Simulation summary

We ran DFT (PBE) on a (100) film of AlCu (about 9 Å thick, with Ni for the outermost Al) and found that its calculated Eg is 0.00 eV.